{"formula": "4H-SiC", "sg": "P63mc, hexagonal", "case": "W interstitial, 4H polytype, charge +3, spin 1/2, about Cs symmetry, nucleus: C with 4 Si at 1.77 to 1.90 Å, 4.09 Å from the atom with the most spin, mean of 2 alike", "xc": "PBEsol on HSE06 geometries", "carbon-13 contact hyperfine coupling [MHz]": 8.38, "dipolar part of the ¹³C hyperfine interaction, (A∥ − A_iso)/2 [MHz]": 1.65, "spin-up minus spin-down electron count in the atom's Voronoi cell [electrons]": 0.013}